{"formula": "HfTaSe4", "sg": "C2/m", "xc": "rev-vdW-DF2", "volume [Å³/atom]": 23.1}
{"formula": "BiPd2Te2", "sg": "P63/mmc", "case": "(0001) surface, sites: 1", "xc": "RPA, on RPBE's structures", "adsorption energy of COOH in the RPA [eV]": 0.85}
{"formula": "La2S3", "sg": "Pnma", "xc": "the study of doping limits (r2SCAN, against HSE06's band edges)", "n-type doping limit below the conduction-band bottom [eV]": -1.308, "p-type doping limit above the valence-band top [eV]": 0.25}
{"formula": "ScMoB4", "sg": "Immm", "xc": "DFT (PBEsol)", "volume [Å³/atom]": 8.9}
{"formula": "Mo7TeBr16Cl8", "sg": "Cm", "xc": "r2SCAN+U+rVV10", "volume [Å³/atom]": 28.9}
{"formula": "AuSb", "sg": "Fm-3m", "case": "(110) surface", "xc": "r2SCAN+rVV10", "work function [eV]": 4.69}
{"formula": "V2Ru3Be", "sg": "P-3m1", "case": "(11-20) surface", "xc": "r2SCAN meta-GGA", "surface energy [J/m2]": 3.02}
{"formula": "orthorhombic perovskite CsCaI3", "xc": "r2SCAN+rVV10", "energy of formation [eV/atom]": -1.86}
{"formula": "CaSn2O3", "sg": "Pnma", "case": "(001) slab", "xc": "r2SCAN meta-GGA", "surface energy [J/m2]": 0.48}
{"formula": "W2AlSi3", "sg": "P3112", "case": "(0001) slab", "xc": "RPBE", "remark": "on the WSi2 side of (0001), next to W", "energy of H2's fragments side by side in RPBE [eV]": -0.57}
{"formula": "Ho2CF2", "sg": "P-3m1", "xc": "HSE06 hybrid DFT", "remark": "4f levels left out", "calculated least direct gap [eV]": 2.12, "calculated band gap with spin-orbit coupling [eV]": 1.92}
{"formula": "BaCdPF", "sg": "P4/nmm", "xc": "HSE06+D3", "volume [Å³/atom]": 21.4}
{"formula": "Co19Si8B4", "sg": "C2", "case": "(010) slab", "xc": "r2SCAN meta-GGA", "surface energy [J/m2]": 2.55}
{"formula": "Lu2ZrO5", "sg": "Cmcm", "xc": "an estimate of Ce³⁺'s light (r2SCAN+U ΔSCF and a learned potential's force constants, scaled to measurement)", "estimated energy of Ce³⁺'s 5d-4f emission [eV]": 2.70}
{"formula": "YIn15Te8Se16", "sg": "Cm", "xc": "HSEsol", "net moment [μB/atom]": 0.00}
{"formula": "Ba4Ti3O10", "sg": "Fmm2", "case": "F at an interstitial site (F_i)", "xc": "r2SCAN, against HSE06's band edges", "defect's donor level, below the conduction-band bottom [eV]": 3.04, "defect's acceptor level, above the valence-band top [eV]": 0.80}